Simulation summary

ωB97X-D3(BJ) run on SiBr₄ + SiCl₄ → SiBr₃Cl + SiBrCl₃ (gas-phase ligand exchange) finished: Si-Br distance (reacting bond in the first reactant) = 2.18 Å, Si-Br Mayer bond order (reacting bond in the first reactant) = 1.26, Hirshfeld charge on the Si in the first reactant = 0.25 e, Si-Cl distance (reacting bond in the second reactant) = 2.02 Å, Si-Cl Mayer bond order (reacting bond in the second reactant) = 1.25, Hirshfeld charge on the Si in the second reactant = 0.34 e
ωB97X-D3(BJ) run on product complex for the gas-phase ligand-exchange reaction MoH(O)₂Br + SiH₄ → MoH₂(O)₂ + SiH₃Br, in the singlet electronic state finished: Si-Br distance (bond that the reaction forms) = 2.26 Å, Si-Br Mayer bond order (bond that the reaction forms) = 0.96